{"formula": "MgCaP2TeSe5", "sg": "P1, #1", "xc": "LDA", "remark": "doubtful: it includes the strain energy of another functional's geometry", "excess enthalpy over a mechanical mixture of R3 CaMgP2Se6 and R3 CaMgP2Te6 [meV atom⁻¹]": 6.928}